DFT results

OFR2 gives W3Cr (Fm-3m) (remark: doubtful) an avg. Fermi velocity v_F of 3.945 10⁵ m/s.